First-principles data

HSE06+D3(BJ) predicts that a regular Al-Sn bond near the interface of amorphous Al2O3 on SnO(001) (0.7 Å into the SnO from interface 1, total charge 0, reaction: Al-Sn + H2O → Al-OH + H-Sn) (remark: one path at one site in one model; an end point may not be fully relaxed; the reactants have a lower arrangement; not checked against measurements) has an initial-state energy relative to the isolated neutral site and gas-phase H₂O of -0.49 eV. r2SCAN predicts that an O vacancy near the interface of HfO2/SiO2 on Si(001) (model 2) (0.8 Å into the amorphous SiO2 from interface 1, the upper (001) face of Si against SiO2, total charge 0, reaction: Si-Si + H2O → Si-OH + H-Si) (remark: one path at one site in one model; not checked against measurements) has an initial-state energy relative to the isolated neutral site and gas-phase H₂O of -0.19 eV, a ΔETS vs. neutral site + H₂O(g) of 0.89 eV and an EFS relative to neutral site + H₂O(g) of -1.91 eV. r2SCAN predicts that a regular Si-N bond near the interface of nitrided SiO2 on Si(001) (1.5 Å into the amorphous SiO2 from interface 1, total charge 0, reaction: Si-N + H2O → Si-OH + H-N) (remark: one path at one site in one model; not checked against measurements) has an initial-state energy relative to the isolated neutral site and gas-phase H₂O of 0.54 eV, a ΔETS vs. neutral site + H₂O(g) of 1.71 eV and an EFS relative to neutral site + H₂O(g) of 0.74 eV. HSE06 gives a regular Ge-Ge bond near the interface of nitrided GeO2 on Ge(001) (1.1 Å into the Ge from interface 2, total charge 0, reaction: among the atoms of Ge-Ge + H2O, a step that breaks Ge-Ge and O-H and forms Ge-H and Ge-H) (remark: one path at one site in one model; not checked against measurements) an initial-state energy relative to the isolated neutral site and gas-phase H₂O of 0.24 eV and an EFS relative to neutral site + H₂O(g) of 1.29 eV. r2SCAN+rVV10 predicts that an O vacancy near the interface of SiO2 on the polar faces of 4H-SiC (0.4 Å into the amorphous SiO2 from interface 2, the C face, (000-1), of 4H-SiC against SiO2, total charge 0, reaction: Si-C + H2O → Si-OH + H-C) (remark: one path at one site in one model; not checked against measurements) has an initial-state energy relative to the isolated neutral site and gas-phase H₂O of 0.75 eV, a ΔETS vs. neutral site + H₂O(g) of 0.96 eV and an EFS relative to neutral site + H₂O(g) of -2.15 eV. HISS gives V_O near the SiO₂/Si₀.₇₅Ge₀.₂₅(001) interface, Si₀.₇₅Ge₀.₂₅ strained to Si (0.1 Å into the amorphous SiO2 from interface 1, total charge 0, reaction: Si-Si + H2O → Si-OH + H-Si) (remark: one path at one site in one model; not checked against measurements) an initial-state energy relative to the isolated neutral site and gas-phase H₂O of 0.26 eV, a ΔETS vs. neutral site + H₂O(g) of 1.90 eV and an EFS relative to neutral site + H₂O(g) of -1.08 eV. RPBE predicts that regular In-O bond near the a-Al₂O₃/a-InGaZnO₄ interface (2.0 Å into the amorphous InGaZnO4 from interface 1, total charge 0, reaction: In-O + H2O → In-OH + H-O) (remark: one path at one site in one model; the bonds that change differ from those named; not checked against measurements) has an initial-state energy relative to the isolated neutral site and gas-phase H₂O of 0.71 eV, a ΔETS vs. neutral site + H₂O(g) of 1.03 eV and an EFS relative to neutral site + H₂O(g) of 0.61 eV. HSE06 predicts that an O vacancy close to the SiO₂/GaN interface for the two polar orientations of GaN (6.1 Å into the amorphous SiO2 from interface 1, the Ga face, (0001), of GaN against SiO2, total charge 0, reaction: Si-Si + H2O → Si-OH + H-Si) (remark: one path at one site in one model; may include a change elsewhere in the stack; not checked against measurements) has an initial-state energy relative to the isolated neutral site and gas-phase H₂O of 0.05 eV, a ΔETS vs. neutral site + H₂O(g) of 0.92 eV and an EFS relative to neutral site + H₂O(g) of -2.61 eV. RPBE predicts that a regular Zn-O bond near the interface of amorphous Al2O3 on amorphous InGa3Zn2O8 (0.5 Å into the amorphous InGa3Zn2O8 from interface 2, total charge 0, reaction: among the atoms of Zn-O + H2O, a step that breaks O-Al, Al-O and O-H and forms In-O, O-Al and O-H) (remark: one path at one site in one model; not checked against measurements) has an initial-state energy relative to the isolated neutral site and gas-phase H₂O of 1.16 eV and an EFS relative to neutral site + H₂O(g) of 1.35 eV. HISS predicts that regular Zn-O bond near the a-SiO₂/a-InGaZnO₄ interface (0.6 Å into the amorphous SiO2 from interface 1, total charge 0, reaction: Zn-O + H2O → Zn-OH + H-O) (remark: one path at one site in one model; the bonds that change differ from those named; not checked against measurements) has an initial-state energy relative to the isolated neutral site and gas-phase H₂O of -0.19 eV, a ΔETS vs. neutral site + H₂O(g) of 1.89 eV and an EFS relative to neutral site + H₂O(g) of 1.56 eV. HISS predicts that a regular Hf-O bond near the interface of monoclinic HfO2(001) on amorphous SiO2 (0.3 Å into the monoclinic HfO2 from interface 1, total charge 0, reaction: Hf-O + H2O → Hf-OH + H-O) (remark: one path at one site in one model; not checked against measurements) has an initial-state energy relative to the isolated neutral site and gas-phase H₂O of -0.76 eV, a ΔETS vs. neutral site + H₂O(g) of 0.86 eV and an EFS relative to neutral site + H₂O(g) of -0.18 eV. RPBE gives an O vacancy near the interface of HfO2/SiO2 on Si0.75Ge0.25(001) strained to Si (0.3 Å into the Si0.75Ge0.25 from interface 1, the upper (001) face of Si0.75Ge0.25 against SiO2, total charge 0, reaction: Si-Si + H2O → Si-OH + H-Si) (remark: one path at one site in one model; not checked against measurements) an initial-state energy relative to the isolated neutral site and gas-phase H₂O of -0.96 eV, a ΔETS vs. neutral site + H₂O(g) of 2.13 eV and an EFS relative to neutral site + H₂O(g) of 0.66 eV. HSE06 predicts that a regular Al-O bond near the interface of Al2O3 on GaN(0001) (1.6 Å into the amorphous Al2O3 from interface 1, the Ga face, (0001), of GaN against Al2O3, total charge 0, reaction: Al-O + H2O → Al-OH + H-O) (remark: one path at one site in one model; the bonds that change differ from those named; not checked against measurements) has an initial-state energy relative to the isolated neutral site and gas-phase H₂O of 0.35 eV and an EFS relative to neutral site + H₂O(g) of 0.86 eV. r2SCAN+rVV10 gives an O vacancy near the interface of amorphous SiO2 on monolayer MoS2 (2.5 Å into the amorphous SiO2 from interface 1, total charge 0, reaction: Si-Si + H2O → Si-OH + H-Si) (remark: one path at one site in one model; the reactants have a lower arrangement; not checked against measurements) an initial-state energy relative to the isolated neutral site and gas-phase H₂O of -0.59 eV.